strontium cerium oxide (SrCeO3) (space group Pnma), temperature: 600 by Boltzmann equation in the hybrid HSE06 => average phonon broadening relative to mode frequency at 600 K from the BTE with the HSE06 hybrid functional 12.34 %